Calculated properties

Calculations on trigonal Sr₂NI (#164) with r²SCAN+rVV10 yield a density of 4.95 g/cm³ and a cohesive energy of 3.84 eV/atom.

Calculations on tetragonal BeIn₂Te₄ (#82) with r²SCAN+rVV10 yield a density of 5.62 g/cm³ and a cohesive energy of 3.18 eV/atom.

With r²SCAN+rVV10, we obtain for tetragonal KSn₂Br₅ (#140) a density of 4.56 g/cm³, an energy above competing phases of -15 meV/atom and a cohesive energy of 3.05 eV/atom.

With r2SCAN, we obtain for trigonal CeGaSbO₆ (#149) a density of 6.31 g/cm³, an energy above competing phases of 46 meV/atom and a cohesive energy of 5.33 eV/atom.

Calculations on rhombohedral La₂FeRhO₆ (#148) with r²SCAN+U yield a density of 7.22 g/cm³ and an energy above competing phases of 9 meV/atom.

With r2SCAN, we obtain for Ba2SnS3F2 (Pnma) a density of 4.56 g/cm³, an energy above competing phases of -56 meV/atom and a cohesive energy of 4.70 eV/atom.

With r2SCAN, we obtain for hexagonal Ac₃CuGeO₇ (#173) a density of 8.38 g/cm³, an energy above competing phases of 36 meV/atom and a cohesive energy of 6.05 eV/atom.

Calculations on TiNb8Ga (R3m) with r2SCAN yield a density of 8.14 g/cm³, an energy above competing phases of 65 meV/atom, a cohesive energy of 5.97 eV/atom and a states at Fermi level of 1.15 per eV per atom.